[BLYP] Zr2SiGe (space group P21/m), Nb substituting for Zr (next to 3 Ge and 4 Si), 12.5% Nb: N(E) within ~0.4 eV of EF = 0.360 states/eV per atom
[AM05] CaF2-type CoSi2: N(E) within ~0.4 eV of EF = 0.352 states/eV per atom
[PBEsol] B2 ScRu (space group Pm-3m), Zr substituting for Sc, 12.5% Zr (remark: doubtful): N(E) within ~0.4 eV of EF = 0.769 states/eV per atom
[PBE] L12 MnPt3 (space group Pm-3m), neutral Pt vacancy, 32-atom cell: N(E) within ~0.4 eV of EF = 0.852 states/eV per atom, spin polarization P close to the Fermi level = 29.35 %, highest spin magnetic moment among all atomic sites = 3.817 μ_B
[PBEsol] RuCoAl2 (space group P4/mmm), neutral Ru vacancy, 32-atom cell: N(E) within ~0.4 eV of EF = 0.605 states/eV per atom
[LDA (VWN)] Hf2S (space group P63/mmc): N(E) within ~0.4 eV of EF = 0.446 states/eV per atom
[PBE] CoNiSi4 (space group Imma), neutral missing Ni atom (v_Ni) (site 2 of 2), simulation box of 24 atoms: N(E) within ~0.4 eV of EF = 0.254 states/eV per atom
[PBE+rVV10L] Ba2LaCu3O7 (space group Pmmm), N substituting for O (site 4 of 4), 1 in 14 (remark: doubtful): N(E) within ~0.4 eV of EF = 0.469 states/eV per atom
[rVV10] NbWSe3Te (space group P3m1), Bi substituting for W, 1 in 4 (remark: doubtful: the average over energy may be far from the value at the Fermi level itself, and can even change the other way): N(E) within ~0.4 eV of EF = 0.562 states/eV per atom
[PBEsol] PtTe (space group R-3m), neutral antisite Te on the Pt sublattice (Te_Pt), simulation box of 28 atoms: N(E) within ~0.4 eV of EF = 0.466 states/eV per atom
[r2SCAN] NbS (space group P-3m1), neutral C interstitial (C_i), simulation box of 36 atoms: N(E) within ~0.4 eV of EF = 0.552 states/eV per atom
[r2SCAN] Ba2TiVS6 (space group P-3m1): N(E) within ~0.4 eV of EF = 0.344 states/eV per atom, spin polarization P close to the Fermi level = 63.17 %, highest spin magnetic moment among all atomic sites = 0.838 μ_B
[r2SCAN] HfZr2N3 (space group I4/mmm), C at the N position (C_N) (next to 4 Hf and 2 Zr), 16.7% C doping: N(E) within ~0.4 eV of EF = 0.282 states/eV per atom
[r2SCAN] SrScIr4 (space group F-43m): N(E) within ~0.4 eV of EF = 0.722 states/eV per atom
[r2SCAN+rVV10] Ti2CN (space group Pmmn), neutral missing C atom (v_C), simulation box of 32 atoms: N(E) within ~0.4 eV of EF = 0.310 states/eV per atom
[PBE] Ta2WTiSi4 (space group Pmm2), Nb substituting for Ta (next to 6 Si, 2 Ta and 4 W), 1 in 8: N(E) within ~0.4 eV of EF = 0.495 states/eV per atom
[PBE] CaCu5-type SrCu5 (space group P6/mmm): N(E) within ~0.4 eV of EF = 0.406 states/eV per atom
[PBEsol] Ti2C (space group Fd-3m): N(E) within ~0.4 eV of EF = 0.525 states/eV per atom
[PBE] RhCo2Ni2 (space group Immm): N(E) within ~0.4 eV of EF = 1.257 states/eV per atom, spin polarization P close to the Fermi level = -43.17 %, highest spin magnetic moment among all atomic sites = 1.753 μ_B
[PBE] Ca3Zr3Sn2C2 (space group P-4m2), neutral antisite Sn on the Zr sublattice (Sn_Zr) (site 2 of 2), simulation box of 30 atoms: N(E) within ~0.4 eV of EF = 0.426 states/eV per atom
[r2SCAN] PtPdTe4 (space group P-3m1), Br at the Te position (Br_Te) (next to 3 Pt), 1 of 16 replaced: N(E) within ~0.4 eV of EF = 0.428 states/eV per atom
[PBE+D3(BJ)] TaW2MoS8 (space group Pmm2), Bi at the W position (Bi_W) (site 1 of 2), 1 of 4 replaced: N(E) within ~0.4 eV of EF = 0.191 states/eV per atom
[MS2] Sr2Pd4As2BiP (space group P4mm): N(E) within ~0.4 eV of EF = 0.451 states/eV per atom
[WC] Pt2Pd2GeSi3 (space group Pm), Au substituting for Pt (next to 3 Ge, 4 Pd and 3 Si), 25% Au: N(E) within ~0.4 eV of EF = 0.305 states/eV per atom
[LDA] Ga2InAsSb2 (space group P3m1), Sn at the Sb position (Sn_Sb) (next to 1 Ga and 3 In), 1 of 8 replaced: N(E) within ~0.4 eV of EF = 0.125 states/eV per atom
[PBE] ordered Hf0.5Zr0.5NbO4 (space group Pmm2), neutral missing O atom (v_O) (site 4 of 6), simulation box of 24 atoms: N(E) within ~0.4 eV of EF = 0.313 states/eV per atom
[PBE] Ag3Zn3Sn2 (space group Pmm2), Cd at the Sn position (Cd_Sn) (site 2 of 2), 1 of 8 replaced: N(E) within ~0.4 eV of EF = 0.313 states/eV per atom
[MS2] Nb2CAl (space group R-3m): N(E) within ~0.4 eV of EF = 0.544 states/eV per atom
[LDA] HfZrCN (space group R3m), P at the C position (P_C), 1 of 7 replaced: N(E) within ~0.4 eV of EF = 0.254 states/eV per atom
[PBE] CuCr2Se4 (space group Fd-3m): N(E) within ~0.4 eV of EF = 0.362 states/eV per atom, spin polarization P close to the Fermi level = 63.82 %, highest spin magnetic moment among all atomic sites = 2.840 μ_B; vs experimental value: ordered moment = 2.8079 μB (spinel, for Cr, 4.2 K, B site)
[PBE] ordered Ta0.8Nb0.2C (space group I4/mmm): N(E) within ~0.4 eV of EF = 0.329 states/eV per atom
[PBEsol] Si2CGe (space group P-4m2), P at the C position (P_C), 1 of 8 replaced: N(E) within ~0.4 eV of EF = 0.129 states/eV per atom